Simulation summary

r2SCAN meta-GGA predicts that Fe4TlSb12 (Im-3) has a formation energy of 0.04 eV per atom.